Simulation summary

- InGaZnO4 (amorphous, low density, 5.24 g/cm³), O atom (bonded to 1 In, 1 Ga and 2 Zn; 2.54 Å from the defect) at an O vacancy holding two H (charge +2; as one H on metal and a hydroxyl; the missing O was bonded to 2 Ga and 1 Zn; nearest metals Ga at 1.8 Å, Zn at 2.0 Å, Ga at 2.7 Å, Zn at 3.1 Å and Zn at 3.6 Å): DFT (r2SCAN) (remark: such values missed their lab check; a learned potential made the glass) ¹⁷O C_Q 1.11 MHz, asymmetry parameter of the nuclear quadrupole interaction 0.60